Calculated properties

r2SCAN+rVV10 predicts that NaSbSe2 in Fd-3m, #227 has a heat of formation of -0.73 eV/atom.
the study of doping limits (r2SCAN, against HSE06's band edges) predicts that NaBa2Sm3Ag2O10 in Amm2, #38 has a p-type doping limit relative to the valence band maximum of 0.95 eV.
r2SCAN gives Y7CmB16 in P6/mmm a crystal density of 5.91 g/cm3, a formation energy ΔEcp relative to the most competing phases of 27 meV atom⁻¹, a crystal binding energy relative to isolated atoms of 6.09 eV/atom and a total density of states (TDOS) at EF of 0.29 per eV per atom.
r2SCAN+rVV10 gives La4Re6O19 in I23, #197 a shear modulus of elasticity of 71 GPa and a Young's modulus of 181 GPa.
r2SCANh predicts that Sr3Ca2As3 in P63/mcm, #193 (remark: the magnetic order is undecided) has a net magnetization of 0.12 μ_B/atom.
r2SCAN+rVV10 predicts that the (100) surface plane of half-Heusler PrNiBi (no spin) has a vacuum work function of 3.41 eV.
r2SCAN+rVV10 gives the (110) surface plane of SnGeTe2 in Pm, #6 an E_surf of 0.32 J/m².
r2SCAN+rVV10 gives InAlP2 in F-43m, #216 a Wulff-averaged surface energy of 0.97 J/m², a degree of flatness of the equilibrium particle shape of 1, an elongation of the Wulff shape of 1, a sphericity of the Wulff shape of 0.92 and a formation energy of a 5-nanometer particle of -0.334 eV/atom.
HSE06 predicts that K2SnMo2O8 in P1 has a heat of formation of -1.93 eV/atom.
r2SCAN gives Ti6Nb2N8Te in Cmmm, #65 a formation energy ΔEcp relative to the most competing phases of 126 meV atom⁻¹ and a total density of states (TDOS) at EF of 0.42 per eV per atom.
r2SCAN predicts that LaAlN2 in P212121, #19 has a computed minimum direct band gap of 2.68 eV.
r2SCAN predicts that MgAs2O4 in P42/mbc, #135 has a crystal density of 4.03 g/cm3 and a crystal binding energy relative to isolated atoms of 4.51 eV/atom.